With ωB97M-V//r²SCAN+rVV10, we obtain for the reaction SiH4(g) + Cl* → SiH3* + HCl(g) (exchange with a surface group; the two bonds swap partners) at a surface Ge atom next to Ge on Si(001)-2x1:Cl (2.36 nm² slab cell) (remark: not checked against measurements; includes a rearrangement after desorption; other bonds change too) an overall barrier (largest rise from any state to a later one, desorption included) of 1.70 eV.

Calculations on a single W adatom on Mo(110) with Sn in a quarter of its top layer with RPBE (remark: not checked against measurements; the added element's arrangement is assumed) yield a hopping diffusion barrier in the easiest direction of 1.943 eV and a barrier for exchange with a surface atom of 1.895 eV.